{"formula": "IrAl", "sg": "Pm3̄m", "case": "random vacancies on the Al sublattice, 2.8 per 100 lattice sites, or 6% of the Al sites, atoms at rest, averaged over directions", "xc": "r²SCAN + Kubo-Greenwood on PBEsol geometries", "remark": "not checked against measurements; over 15% unsure, as the sampled cells differ; the extrapolation to zero broadening is over 20% unsure; the cells have too few levels near the Fermi level for a sure extrapolation; spin-orbit coupling, which is left out, would probably raise it", "residual electrical resistivity [uOhm cm]": 11.4, "ρ_res/c (c = defect concentration) [μΩ cm per % of sites]": 4.0}
{"formula": "molybdenum disilicide", "sg": "I4/mmm", "case": "Si randomly substituted for Mo, 3.2 per 100 lattice sites, or 10% of the Mo sites, atoms at rest, averaged over directions", "xc": "LDA + Kubo-Greenwood on PBEsol geometries", "remark": "not checked against measurements; the true value may be far higher, owing to localization; the host has few or slow carriers, so it may be off severalfold", "residual electrical resistivity [uOhm cm]": 306, "ρ_res/c (c = defect concentration) [μΩ cm per % of sites]": 96}
{"formula": "nickel monoaluminide", "sg": "Pm3̄m", "case": "Ni randomly substituted for Al, 2.8 per 100 lattice sites, or 6% of the Al sites, atoms at rest, averaged over directions", "xc": "PBEsol + Kubo-Greenwood", "remark": "not checked against measurements", "residual electrical resistivity [uOhm cm]": 10.2, "ρ_res/c (c = defect concentration) [μΩ cm per % of sites]": 3.6}
{"formula": "tantalum", "sg": "Im3̄m", "case": "Al randomly substituted for Ta, 6.0 per 100 lattice sites, atoms at rest, averaged over directions", "xc": "LDA + Kubo-Greenwood on PBEsol geometries", "remark": "not checked against measurements", "residual electrical resistivity [uOhm cm]": 29.9, "ρ_res/c (c = defect concentration) [μΩ cm per % of sites]": 5.0}
{"formula": "titanium disilicide", "sg": "Fddd", "case": "randomly distributed H interstitials, 2.9 per 100 lattice sites, atoms at rest, averaged over directions", "xc": "LDA + Kubo-Greenwood on PBEsol geometries", "remark": "not checked against measurements; the extrapolation to zero broadening is over 20% unsure; may be somewhat high, as the method gives the perfect crystal a resistivity too", "residual electrical resistivity [uOhm cm]": 4.3, "ρ_res/c (c = defect concentration) [μΩ cm per % of sites]": 1.5}
{"formula": "rhodium aluminide", "sg": "Pm3̄m", "case": "Al randomly substituted for Rh, 6.1 per 100 lattice sites, or 12% of the Rh sites, atoms at rest, averaged over directions", "xc": "PBEsol + Kubo-Greenwood", "remark": "not checked against measurements", "residual electrical resistivity [uOhm cm]": 95.6, "ρ_res/c (c = defect concentration) [μΩ cm per % of sites]": 16}
{"formula": "iridium", "sg": "Fm3̄m", "case": "Al randomly substituted for Ir, 5.8 per 100 lattice sites, atoms at rest, averaged over directions", "xc": "LDA + Kubo-Greenwood on PBEsol geometries", "remark": "not checked against measurements; spin-orbit coupling, which is left out, would probably raise it", "residual electrical resistivity [uOhm cm]": 23.3, "ρ_res/c (c = defect concentration) [μΩ cm per % of sites]": 4.0}
{"formula": "Al₅W in the amorphous state", "case": "melt-quenched, atoms at rest", "xc": "PBEsol + Kubo-Greenwood", "remark": "the same calculation in r2SCAN missed its lab check on glasses; a learned potential made the glass", "residual electrical resistivity [uOhm cm]": 144}
{"formula": "ruthenium", "sg": "P6₃/mmc", "case": "randomly distributed H interstitials, 12.0 per 100 lattice sites, atoms at rest, averaged over directions", "xc": "LDA + Kubo-Greenwood on PBEsol geometries", "remark": "not checked against measurements", "residual electrical resistivity [uOhm cm]": 3.3, "ρ_res/c (c = defect concentration) [μΩ cm per % of sites]": 0.28}
{"formula": "Rh₃₅Al₆₅ in the amorphous state", "case": "melt-quenched, atoms at rest", "xc": "PBEsol + Kubo-Greenwood", "remark": "the same calculation in r2SCAN missed its lab check on glasses; a learned potential made the glass", "residual electrical resistivity [uOhm cm]": 205}
{"formula": "Cu3Al", "sg": "Pmmn", "case": "antisite disorder, long-range order parameter 0.75, where 1 is ordered and 0 random, atoms at rest, averaged over directions", "xc": "PBEsol + Kubo-Greenwood", "remark": "not checked against measurements", "residual electrical resistivity [uOhm cm]": 11.7}
{"formula": "ZrN", "sg": "Fm-3m", "case": "randomly placed Al atoms on Zr sites, 12.0 per 100 lattice sites, or 24% of the Zr sites, atoms at rest, averaged over directions", "xc": "PBEsol + Kubo-Greenwood", "remark": "not checked against measurements", "residual electrical resistivity [uOhm cm]": 72.3, "ρ_res/c (c = defect concentration) [μΩ cm per % of sites]": 6.0}
{"formula": "scandium trialuminide", "sg": "Pm3̄m", "case": "random vacancies on the Al sublattice, 5.8 per 100 lattice sites, or 8% of the Al sites, atoms at rest, averaged over directions", "xc": "LDA + Kubo-Greenwood on PBEsol geometries", "remark": "not checked against measurements", "residual electrical resistivity [uOhm cm]": 69.2, "ρ_res/c (c = defect concentration) [μΩ cm per % of sites]": 12}
{"formula": "ditantalum nitride", "sg": "P3̄m1", "case": "Si randomly substituted for Ta, 6.1 per 100 lattice sites, or 9% of the Ta sites, atoms at rest, averaged over directions", "xc": "LDA + Kubo-Greenwood on PBEsol geometries", "remark": "not checked against measurements; many defects may have changed form on relaxing; a cell changed shape, which a film might not allow", "residual electrical resistivity [uOhm cm]": 64.9, "ρ_res/c (c = defect concentration) [μΩ cm per % of sites]": 11}
{"formula": "HfN", "sg": "Fm-3m", "case": "randomly placed Hf vacancies, 12.0 per 100 lattice sites, or 24% of the Hf sites, atoms at rest, averaged over directions", "xc": "PBEsol + Kubo-Greenwood", "remark": "not checked against measurements; over 15% unsure, as the sampled cells differ; the cells have too few levels near the Fermi level for a sure extrapolation; the true value may be far higher, owing to localization; it may even be an insulator", "residual electrical resistivity [uOhm cm]": 1710, "ρ_res/c (c = defect concentration) [μΩ cm per % of sites]": 140}
{"formula": "amorphous Al3Y", "case": "melt-quenched, atoms at rest", "xc": "LDA + Kubo-Greenwood on PBEsol geometries", "remark": "the same calculation in r2SCAN missed its lab check on glasses; a learned potential made the glass", "residual electrical resistivity [uOhm cm]": 127}
{"formula": "copper dialuminide", "sg": "I4/mcm", "case": "random vacancies on the Cu sublattice, 2.9 per 100 lattice sites, or 9% of the Cu sites, atoms at rest, averaged over directions", "xc": "r²SCAN + Kubo-Greenwood on PBEsol geometries", "remark": "not checked against measurements; the extrapolation to zero broadening is over 20% unsure", "residual electrical resistivity [uOhm cm]": 5.7, "ρ_res/c (c = defect concentration) [μΩ cm per % of sites]": 2.0}
{"formula": "hafnium disilicide", "sg": "Cmcm", "case": "Hf randomly substituted for Si, 5.9 per 100 lattice sites, or 9% of the Si sites, atoms at rest, averaged over directions", "xc": "LDA + Kubo-Greenwood on PBEsol geometries", "remark": "not checked against measurements; many defects may have changed form on relaxing; a cell changed shape, which a film might not allow", "residual electrical resistivity [uOhm cm]": 171, "ρ_res/c (c = defect concentration) [μΩ cm per % of sites]": 29}
{"formula": "Al₂Ca", "sg": "Fd3̄m", "case": "chemical (antisite) disorder, long-range order parameter 0.76, where 1 is ordered and 0 random, atoms at rest, averaged over directions", "xc": "PBEsol + Kubo-Greenwood", "remark": "not checked against measurements", "residual electrical resistivity [uOhm cm]": 82.4}
{"formula": "pentamolybdenum trisilicide", "sg": "I4/mcm", "case": "chemical (antisite) disorder, long-range order parameter 0.76, where 1 is ordered and 0 random, atoms at rest, averaged over directions", "xc": "LDA + Kubo-Greenwood on PBEsol geometries", "remark": "not checked against measurements; may be somewhat high, as the method gives the perfect crystal a resistivity too", "residual electrical resistivity [uOhm cm]": 134}
{"formula": "ditungsten nitride", "sg": "I4₁/amd", "case": "H randomly substituted for N, 12.0 per 100 lattice sites, or 36% of the N sites, atoms at rest, averaged over directions", "xc": "PBEsol + Kubo-Greenwood", "remark": "not checked against measurements", "residual electrical resistivity [uOhm cm]": 78.6, "ρ_res/c (c = defect concentration) [μΩ cm per % of sites]": 6.6}
{"formula": "PtSi", "sg": "Pnma", "case": "randomly placed Si atoms on Pt sites, 12.0 per 100 lattice sites, or 24% of the Pt sites, atoms at rest, averaged over directions", "xc": "r²SCAN + Kubo-Greenwood on PBEsol geometries", "remark": "not checked against measurements; the perfect host distorts too; part may come from the host's own distortion; the lattice partly rebuilt itself on relaxing; a cell changed shape, which a film might not allow; not fully relaxed", "residual electrical resistivity [uOhm cm]": 217, "ρ_res/c (c = defect concentration) [μΩ cm per % of sites]": 18}
{"formula": "zirconium disilicide", "sg": "Cmcm", "case": "random vacancies on the Si sublattice, 5.9 per 100 lattice sites, or 9% of the Si sites, atoms at rest, averaged over directions", "xc": "PBEsol + Kubo-Greenwood", "remark": "not checked against measurements", "residual electrical resistivity [uOhm cm]": 194, "ρ_res/c (c = defect concentration) [μΩ cm per % of sites]": 33}
{"formula": "Rh₈₀B₂₀ in the amorphous state", "case": "melt-quenched, atoms at rest", "xc": "PBEsol + Kubo-Greenwood", "remark": "the same calculation in r2SCAN missed its lab check on glasses; a learned potential made the glass", "residual electrical resistivity [uOhm cm]": 76.4}
{"formula": "NiSi2", "sg": "Fm-3m", "case": "randomly placed Ge atoms on Si sites, 5.8 per 100 lattice sites, or 9% of the Si sites, atoms at rest, averaged over directions", "xc": "LDA + Kubo-Greenwood on PBEsol geometries", "remark": "not checked against measurements; the extrapolation to zero broadening is over 20% unsure", "residual electrical resistivity [uOhm cm]": 6.6, "ρ_res/c (c = defect concentration) [μΩ cm per % of sites]": 1.1}
{"formula": "Cu₅₀Si₅₀ in the amorphous state", "case": "melt-quenched, atoms at rest", "xc": "r²SCAN + Kubo-Greenwood on PBEsol geometries", "remark": "this method missed its lab check on glasses; a learned potential made the glass", "residual electrical resistivity [uOhm cm]": 141}
{"formula": "rhodium", "sg": "Fm3̄m", "case": "randomly distributed B interstitials, 12.0 per 100 lattice sites, atoms at rest, averaged over directions", "xc": "PBEsol + Kubo-Greenwood", "remark": "not checked against measurements", "residual electrical resistivity [uOhm cm]": 16.2, "ρ_res/c (c = defect concentration) [μΩ cm per % of sites]": 1.3}
{"formula": "titanium trialuminide", "sg": "I4/mmm", "case": "chemical (antisite) disorder, D022 structure, long-range order parameter 0.50, where 1 is ordered and 0 random, atoms at rest, averaged over directions", "xc": "LDA + Kubo-Greenwood on PBEsol geometries", "remark": "not checked against measurements; a cell changed shape, which a film might not allow", "residual electrical resistivity [uOhm cm]": 145}
{"formula": "TiC", "sg": "Fm-3m", "case": "randomly placed N atoms on C sites, 5.8 per 100 lattice sites, or 12% of the C sites, atoms at rest, averaged over directions", "xc": "r²SCAN + Kubo-Greenwood on PBEsol geometries", "remark": "not checked against measurements; over 15% unsure, as the sampled cells differ; the extrapolation to zero broadening is over 20% unsure; unreliable and perhaps mostly an artifact, as the method gives even the perfect crystal a sizable resistivity", "residual electrical resistivity [uOhm cm]": 13.2, "ρ_res/c (c = defect concentration) [μΩ cm per % of sites]": 2.3}
{"formula": "palladium silicide", "sg": "P6̄2m", "case": "random vacancies on the Pd sublattice, 3.2 per 100 lattice sites, or 5% of the Pd sites, atoms at rest, averaged over directions", "xc": "PBEsol + Kubo-Greenwood", "remark": "not checked against measurements; the extrapolation to zero broadening is over 20% unsure; part may come from the host's own distortion", "residual electrical resistivity [uOhm cm]": 27.6, "ρ_res/c (c = defect concentration) [μΩ cm per % of sites]": 8.7}
{"formula": "titanium", "sg": "P6₃/mmc", "case": "randomly distributed B interstitials, 6.2 per 100 lattice sites, atoms at rest, averaged over directions", "xc": "PBEsol + Kubo-Greenwood", "remark": "not checked against measurements", "residual electrical resistivity [uOhm cm]": 141, "ρ_res/c (c = defect concentration) [μΩ cm per % of sites]": 23}
{"formula": "AuAl", "sg": "P2₁/m", "case": "Au randomly substituted for Al, 6.0 per 100 lattice sites, or 12% of the Al sites, atoms at rest, averaged over directions", "xc": "PBEsol + Kubo-Greenwood", "remark": "not checked against measurements; the perfect host distorts too; a cell changed shape, which a film might not allow", "residual electrical resistivity [uOhm cm]": 26.7, "ρ_res/c (c = defect concentration) [μΩ cm per % of sites]": 4.5}